DFT results

We ran r2SCAN meta-GGA on PtAl2 (Fm-3m) (fluorite-type structure, in shear on (110) along [1-10], other stresses relaxed) (remark: past the first instability in r2SCAN) and found that its normal strain εn across the shear plane at γ = 14% is 1.0 %, its normal strain εn across the shear plane at γ = 17.5% is 1.4 %, its normal strain εn across the shear plane at γ = 21% is 1.7 %, its normal strain εn across the shear plane at γ = 24.5% is 2.1 %, its normal strain εn across the shear plane at γ = 28% is 2.4 % and its normal strain εn across the shear plane at γ = 31.5% is 2.8 %.
We ran DFT (PBEsol) on Co (Fm-3m) (in shear on (111) along [11-2], other stresses relaxed) and found that its normal strain εn across the shear plane at γ = 1.4% is 0.0 %, its normal strain εn across the shear plane at γ = 3.5% is 0.1 % and its normal strain εn across the shear plane at γ = 7% is 0.2 %.
We ran r2SCAN meta-GGA on zirconium mononitride (Fm-3m) (in shear on (111) along [-1-12], other stresses relaxed) (remark: past the first instability in r2SCAN) and found that its normal strain εn across the shear plane at γ = 21% is 4.4 %, its normal strain εn across the shear plane at γ = 22.8% is 5.2 %, its normal strain εn across the shear plane at γ = 24.5% is 5.9 %, its normal strain εn across the shear plane at γ = 26.2% is 6.7 % and its normal strain εn across the shear plane at γ = 28% is 7.4 %.
When nickel trialuminide (Pnma) (cementite-type structure, axes c < a < b, in shear on (110) along [001], other stresses relaxed) is calculated with r2SCAN meta-GGA (remark: past the peak, where the crystal may have given way), the normal strain εn across the shear plane at γ = 13.6% is -2.0 %.
We ran r2SCAN meta-GGA on Hf (P63/mmc) (in shear on (10-10) along [-12-10], other stresses relaxed) and found that its normal strain εn across the shear plane at γ = 12.2% is 2.4 % and its normal strain εn across the shear plane at γ = 14% is 3.5 %.
We ran r2SCAN meta-GGA on zirconium oxide (Pca2_1) (polar orthorhombic structure, axes b < c < a, in shear on (110) along [001], other stresses relaxed) (remark: past the peak, where the crystal may have given way) and found that its normal strain εn across the shear plane at γ = 8.3% is 0.3 %.
We ran r2SCAN+rVV10 on antimony tritelluride (R-3m) (tetradymite structure, in shear on (0001) along [1-100], other stresses relaxed) and found that its normal strain εn across the shear plane at γ = 1.4% is 0.0 %, its normal strain εn across the shear plane at γ = 3.5% is 0.4 %, its normal strain εn across the shear plane at γ = 4.4% is 0.7 %, its normal strain εn across the shear plane at γ = 5.2% is 1.0 %, its normal strain εn across the shear plane at γ = 6.1% is 1.3 % and its normal strain εn across the shear plane at γ = 7% is 1.6 %.